Computed values

When a phosphorus–vacancy defect pair (P_Se–V_Se) in 2H-WSe₂ (P6₃/mmc) (2H polytype, experimental lattice, charge -1, C1 symmetry) is calculated with r2SCAN, the mean distance from P to 3 W neighbours (for the defect's P) is 2.431 Å and the net spin moment is 0 μB.